Computed values

rhombohedral ordered Mg0.5Hg0.5S [No. 160], +1.5% in-plane biaxial strain, (0001)-oriented (pseudocubic {111}) | PBEsol | lattice constant a 4.158 Å | lattice constant c 19.50 Å
trigonal Cd3Hg3S5Se [No. 156] | PBEsol+D3(BJ) | formation energy -0.43 eV/atom
monoclinic ordered SnS0.75Se1.25 [No. 8] | PBE+D3(BJ) | lattice constant a 24.62 Å | lattice constant b 3.777 Å | lattice constant c 6.536 Å | β of the conventional cell 105.3 °
orthorhombic YScAlInN4 [No. 25] | PET-OMat-S+D3(BJ) (machine-learned potential) | volume 11.8 Å³/atom
tetragonal In2PN [No. 115] | r2SCAN | volume 20.2 Å³/atom
rhombohedral ordered Mg0.75Cd0.25S [No. 160], In dopant on a Cd site (In_Cd), -1.5% (111) epitaxial strain, dopant fraction 1/4 | WC | largest spin moment on one atom 0.167 μB
monoclinic lithium cobalt titanium oxide Li2CoTiO4 [No. 12] | PBE | bulk modulus 117 GPa
rhombohedral HfSiC2 [No. 160], neutral missing Si atom (v_Si), 28-atom simulation cell, with respect to the elemental phases | LDA (remark: doubtful: it includes the strain energy of another functional's geometry) | formation energy 6.80 eV